Simulation summary

crystal  space group  theory  remark  ΔH_mix relative to Pt3Se8 (R-3) and Pt3S8 (R-3) [meV atom⁻¹]
Pt3Se6S2  P1  LAK  doubtful: it includes the strain energy of another functional's geometry  8.176
Pt3Se2S6  P1  DFT (r2SCAN)  doubtful: the cell and its end members may not have kept one structure  6.729